Simulation summary

In4AlP3Sb2 (Imm2), at 6 GPa | HSE06 | mean atomic volume: 25.8 Å³ per atom
Na2LiTaS4 (P-42m), uniaxially strained by +1% along [100] | r2SCAN | mean atomic volume: 36.4 Å³ per atom